Calculated properties

When the band of the torsion of OH bonded to Si (one mode per cell) at the reacting site before the step Hf-O-H* + SiH(NMe2)3 → Hf-O-SiH(NMe2)2* + HNMe2 (earlier: HfCl4 binds at O-H and loses Cl as HCl, then H2O replaces the grafted group's Cl with OH, releasing HCl (three times)) on α-cristobalite SiO2(101) with a single-silanol density of 4.9 nm⁻² (1.6 nm² cell) is calculated with r2SCAN+rVV10, the weight of the assigned motion in the band is 76 %.